Crystal, Symmetry, System, Method, Remark, Result
NH-terminated TiN(111) (1 ML of NH on the sites of the next N layer), -, "C atom (bonded to 3 F and C; C-F 1.34 to 1.37 Å, C-C 1.49 Å) of intact adsorbed hexafluoroacetylacetone (enol), coverage 1.08 per nm²", PBEsol ΔSCF on r²SCAN+rVV10 geometries, not checked against measurements; an idealized termination; a bond of the surface opens, "core-level C 1s binding-energy shift (relative to C bonded to 3 F and C in gaseous Hhfac, 1.32, 1.34, 1.35 and 1.54 Å from its heavy neighbours, after adding the adsorbate-free surface's work function) -3.86 eV"
H_i near the a-SiO2/1L-MoS2 interface, -, "0.4 Å into the monolayer MoS2 from interface 2, bonded to 1 O at charge +1, bonded to 1 S at charge -1", HSE06+D3(BJ), one site in one model; this method missed its lab check, "isotropic Mo-95 hyperfine coupling constant of the atom with the largest spin density, charge state 0 41.7 MHz"
180° domain wall on (100) in polar orthorhombic (Pca21) HfO2, -, "with the tetragonal pattern kept and the polar layers shifted by half a cell, at -1% biaxial strain across the polar axis", GGA-PBEsol, not checked against measurements; the functionals may have ended in unlike forms of the wall, domain wall energy per unit area 500.8 mJ/m²
bare Co(0001) surface, -, "ordered monolayer of the phosphonic acid C12H24F3O3P (R-PO(OH)2 → RPO3H* + ½ H2, R = 12,12,12-trifluorododecyl), 4.76 molecules per nm², 1 per cell", rev-vdW-DF2, this kind of calculation missed its lab check, "monolayer thickness (top atom of the uncoated surface to top atom of the molecules, excluding H) 16.9 Å"
diamond cubic Si, Fd-3m, "Sb on Si's site next to Te on Si's site, charge 0, spin 1/2, about C3v symmetry, nucleus: Si with 4 Si at 2.35 to 2.36 Å, 5.72 Å from the atom with the most spin, mean of 6 alike", r²SCAN on HSE06 geometries, the cell is far too small for this state, atomic spin population (Voronoi partitioning) 0.007 electrons
antipolar o-Hf0.5Zr0.5O2 (Pbca) with 6.25% Sr cation substitution compensated by 3.12% vacancies on the O sublattice, -, "clamped to the polar phase's (001) plane at +2% biaxial strain, in its own lowest orientation, one quasi-random Hf15Zr15Sr2O62 cell", DFT-LDA, not checked against measurements, pseudocubic short-axis length 4.904 Å; intermediate-length cell edge in the pseudocubic setting 5.102 Å; longest pseudocubic lattice parameter 5.324 Å
AlH(CH3)2 adsorbed on Al/Rh-terminated RhAl(110) precovered with 3.0 CH2CHCH2 per nm², -, 1.01 nm² cell, r²SCAN+rVV10//rev-vdW-DF2, the same calculation in rev-vdW-DF2 missed its lab check on clean surfaces, energy of adsorption (negative = exothermic) -2.76 eV
the reaction CFCCHC(CF2)O* → CF2CCHCCF* + O* on Al/Cu-terminated θ-CuAl2(101), -, -, r²SCAN+rVV10//rev-vdW-DF2, not checked against measurements; the surface itself rearranges, ΔE of reaction with adsorbates at infinite separation -1.20 eV
Pd2Si, P-62m, "Sn migration by the vacancy mechanism, on Pd's site, paired with a vacancy of Pd, rich limits set by the pure elements or spontaneous vacancies, ignoring other compounds", optB86b-vdW on r²SCAN geometries, the same calculation in r2SCAN missed its lab check; an upper bound; diffusion in real samples may be far faster, diffusion activation energy at the equilibrium vacancy concentration under Pd-rich conditions 2.63 eV; diffusion activation energy at the equilibrium vacancy concentration under Si-rich conditions 1.62 eV
amorphous In-Ga-Zn oxide (In:Ga:Zn = 3:1:2), -, "In atom (bonded to 6 O; 3.05 Å from the defect) at an O vacancy with one H 3.6 Å away (charge -1; as H on metal; the missing O was bonded to 3 In and 1 Ga; the metals nearest to the vacant site are Zn at 1.5 Å, Ga at 1.6 Å, In at 2.5 Å, Zn at 2.8 Å and Zn at 3.5 Å)", r2SCAN meta-GGA, "not checked against measurements; a learned potential made the glass; it may ionize in a larger cell; metals trap two of the electrons, and in HSE06 such forms are almost never as stable as charge +1; without the cell's charged background, about 0.2 eV higher per unit of positive charge; with the core hole its sign may differ", initial-state chemical shift of the In 1s binding energy from its mean in the defect-free film -0.17 eV; initial-state In 1s core-level binding energy shift relative to the same atom in the defect-free structure -0.24 eV
Ni2Si, Pnma, "magnesium diffusion by exchange with a vacancy, on Ni's site, paired with a vacancy of Ni, axes b < a < c", r2SCAN meta-GGA, this method missed its lab check, activation energy for diffusion with a frozen-in vacancy concentration 1.29 eV
2H-AlN, -, "oxygen incorporated on the nitrogen sublattice paired with carbon incorporated on the nitrogen sublattice, charge 0, Cs symmetry", PBEsol at r²SCAN's lattice, -, ⟨d(C–Al)⟩ over 4 Al neighbors of the defect C 1.895 Å; ⟨d(O–Al)⟩ over 3 Al neighbors of the defect O 1.940 Å
interstitial H near the interface of Al2O3 on In0.5Ga0.5As(110), -, "0.2 Å into the amorphous Al2O3 from interface 2, the lower (110) face of In0.5Ga0.5As against Al2O3, bonded to 1 As at charge +1, bonded to 1 Al + 1 Ga at charge -1", HISS, "one site in one model; includes a wider rearrangement of the stack; the H stays a proton, with its electrons on the stack's own atoms; the same calculation in HSE06 missed its lab check", "effective electron correlation energy, U_eff, of the defect in charge state 0 -1.24 eV"
the reaction Ni(CH2CHCH2)(Cp)* → Ni(cyclo[CCHCHCHCH])(CH2CHCH2)* + H* on Ni/Si-terminated NiSi(111) precovered with 7.8 Ni per nm², -, 1.16 nm² cell, harmonic transition-state theory on r²SCAN+rVV10//rev-vdW-DF2, "the same calculation in rev-vdW-DF2 missed its lab check on clean surfaces' barriers; may be too fast, as any rise to the separated fragments isn't counted", log10 of the fraction of gas-phase collisions with the surface that lead to reaction at 300 °C 0.0
amorphous In-Ga-Zn-O (In:Ga:Zn = 1:2:1), -, "O atom (neighbours Ga at 1.86 Å (which has 4 O), Ga at 1.88 Å (4 O), Zn at 1.90 Å (3 O); 2.85 Å from the defect) at an O vacancy (charge +2; the missing O was bonded to 1 In, 1 Ga and 2 Zn; nearest metals Ga at 2.5 Å, In at 2.6 Å, Zn at 2.6 Å, Zn at 3.4 Å and Ga at 3.5 Å)", LAK with a full core hole on r²SCAN geometries, such values missed their lab check; a learned potential made the glass, defect-induced shift of the same atom's O K-edge onset -0.03 eV; O K-edge NEXAFS centroid shift referenced to the same atom without the defect 0.02 eV
CpH adsorbed on Rh(100), -, -, RPBE//rev-vdW-DF2, the same calculation in rev-vdW-DF2 missed its lab check, energy of adsorption (negative = exothermic) -1.14 eV; formation energy with CH4(g) and H2(g) as reference states 5.36 eV
"SiMe3Cl adsorbed on GaN(0001), with H on three in four of the top Ga atoms", -, "coverage 0.95 per nm², intact", r²SCAN+rVV10, "not checked against measurements; the slab has an unscreened polarization field; at best metastable, as a reacted form is lower in r2SCAN+rVV10; a bond of the surface opens", "adsorption energy, defined as E(adsorbate/surface) − E(surface) − E(free adsorbate) -1.04 eV"
step N2O* → NO* + N* on p-cymene-precovered Ru(0001) (0.6 p-cymene/nm²), -, "1.59 nm² cell, cymene: p-cymene", RPBE//rev-vdW-DF2, -, forward activation barrier from the adsorbed reactant 0.07 eV; reverse activation energy relative to the separately adsorbed products 2.36 eV
3C-SiC, -, "migration of the vanadium interstitial, path: the lowest for long-range travel, charge +2", GGA-PBEsol, a change of spin could lower the barrier; a rival form or path lies close; not checked against measurements, "activation volume for migration (positive when the barrier increases with pressure) 2.2 Å3; rate of change of the diffusion barrier with equibiaxial tensile strain in the (001) plane, lowest value over orientations -121 meV/%; highest slope of migration energy vs. tensile biaxial strain in the (001) plane among hop orientations 26 meV/%; minimum strain derivative of the migration barrier over orientations, uniaxial stress along [110] (tensile strain positive) -132 meV/%; maximum strain derivative of the migration barrier over orientations, uniaxial stress along [110] (tensile strain positive) 107 meV/%"
Int2 of Si-Si bond breaking in Si(OH)3-SiH(SiH3)2 by OH⁻ in aqueous solution (cluster model of silicon), -, "3 further explicit waters, etchant at 1 mol/L, associative path; at this point: with the bond broken and a new group on the center", ωB97M-V/SMD//B3LYP-D4, -, partial charge on the central Si from IAO population analysis 1.93 e; IAO atomic charge on the departing Si atom -0.43 e
bixbyite In2O3, Ia-3, "Tc on In's site, charge +2, spin 1, on the In site with 6 O at a mean 2.19 Å, about C2 symmetry, nucleus: O with 1 Tc at 1.90 Å and 3 In at 2.33 to 2.37 Å, 1.9 Å from the atom with the most spin, mean of 2 alike", r²SCAN on HSE06 geometries, -, electric quadrupole interaction constant eQV_zz/h of O-17 -4.81 MHz; atomic spin population (Voronoi partitioning) 0.066 electrons
interstitial Si near the interface of Si4O5N2 on Si(001), -, "4.4 Å into the amorphous Si4O5N2 from interface 1, bonded to 1 N + 1 O at charge +2, bonded to 1 H + 1 N + 1 O + 1 Si at charge 0", HISS, one site in one model; one charge is only metastable; the defect moves or rebonds away from this site; the same calculation in HSE06 missed its lab check, "Et − Ev (+2/0), Si -1.04 eV; Et − Ev (+1/0), Si -1.50 eV"
hydrogen interstitial close to the amorphous Al2O3/amorphous SiO2 interface, -, "0.7 Å into the amorphous SiO2 from interface 1, bonded to 1 O at charge +1, bonded to 2 Al at charge -1", TASK, one site in one model; shallow levels aren't counted; its depth differs with its charge, stable charge state at the VBM of amorphous Al2O3 1 e; stable defect charge for the Fermi level at the bottom of the conduction band of amorphous Al2O3 -1 e
gaseous TiCl(OH)3, -, name: chlorotrihydroxotitanium, G0W0@ωB97X-D3(BJ)//ωB97X-D3(BJ), not checked against measurements, "BE of occupied level 7 (levels counted from the highest, degeneracies grouped) 23.7 eV; BE of occupied level 8 (levels counted from the highest, degeneracies grouped) 30.8 eV"
substitutional Sb at a Si dangling-bond site with two C and one N back bonds near the nitrided SiO2/4H-SiC(11-20) interface, -, 0.7 Å into the 4H-SiC from interface 2, HISS, one site in one model; not checked against measurements, passivation reaction energy (negative if exothermic) exchanging atoms with rhombohedral Sb and Si (Fermi level at mid-gap of 4H-SiC) 0.43 eV
ordered Mg0.125Zn0.875Se, F-43m, "lead incorporated on the zinc sublattice, an ordered alloy, on the 4b site with 4 Se neighbours at a mean 2.47 Å, in the growth that favours it most, with chemical potentials relative to the elements of 0 eV for Pb and -0.36 eV for Zn", r²SCAN with HSE06 band edges, not checked against measurements, "E_f(q = +2, EF = E_VBM) -0.04 eV; E_f(q = +1, EF = E_VBM) 0.31 eV; E_f(q = 0, EF = E_VBM) 1.29 eV; defect formation energy at mid-gap 1.29 eV"
alpha-quartz SiO2, -, "sulfur incorporated on the oxygen sublattice paired with arsenic incorporated on the silicon sublattice, in its lowest form at each charge", HSE06 hybrid DFT, not checked against measurements, "lowest eigenvalue of the elastic dipole tensor in charge state -1, with the Fermi level at the VBM (positive for lattice expansion) 1.2 eV; elastic dipole tensor, middle principal component, q = -1, EF at VBM, positive if the defect expands the lattice 4.9 eV; highest principal component of the elastic dipole tensor, P_max (charge state -1, Fermi level at the valence band maximum, positive for expansion of the host) 12.6 eV"
C, Fd-3m, "substitutional zinc impurity, net spin 1 μB at charge -1 and 0 μB at charge -2", r2SCAN meta-GGA, -, generalised configuration coordinate offset ΔQ between the -1 and -2 charge states 0.58 amu^½ Å; largest single-atom relaxation between charge states -1 and -2 0.06 Å
atomic I adsorbed on Si-terminated Mo3Si(110) precovered with 7.4 Br per nm², -, 1.35 nm² cell, rev-vdW-DF2, "this method missed its lab check on clean surfaces; the layer rearranges into a higher form than its reference, and a lower one may exist", energy of adsorption (negative = exothermic) -1.45 eV; coverage-induced change in adsorption energy from the clean surface (positive if weaker) 1.11 eV
amorphous In-Ga-Zn-O (In:Ga:Zn = 5:1:3), -, "In atom (with a share of the trapped electrons; neighbours O at 2.07, 2.17, 2.21 and 2.23 Å; nearest metal Zn at 3.04 Å; 1.83 Å from the defect) at an O vacancy with one H 3.8 Å away (charge -1; as H on metal; the missing O was bonded to 1 Ga and 2 Zn; the metals nearest to the vacant site are In at 1.6 Å, In at 1.8 Å, Zn at 1.9 Å, Zn at 3.5 Å and In at 3.6 Å)", LAK ΔSCF on r²SCAN geometries, "not checked against measurements; a learned potential made the glass; it may ionize in a larger cell; metals trap two of the electrons, and in HSE06 such forms are almost never as stable as charge +1; without the cell's charged background, about 0.2 eV higher per unit of positive charge", In 3d core-level shift (CLS) from the mean In binding energy in the pristine film -0.61 eV
ZrSiO4, I41/amd, "nitrogen incorporated on the oxygen sublattice, net spin 1 μB at charge +2 and 0 μB at charge +1, in a metastable form at charge +1", HISS, one charge is never the lowest (negative U); the same atoms are lower as another defect; this method missed its lab check, trap level Et − Ev (2+/+) 2.13 eV; trap depth Ec − Et (2+/+) 5.29 eV
antiparallel bilayer of GaSe-type GaTe with its upper layer shifted 1/6 of the cell's long diagonal from AbbA AccA stacking, -, "sites lettered from the bottom, anions in capitals, AbbA BaaB is at 1/3", r²SCAN+rVV10, not checked against measurements, energy relative to AbbA BaaB stacking 51.80 meV per unit cell; vdW gap d_vdW (atomic plane to atomic plane) 3.995 Å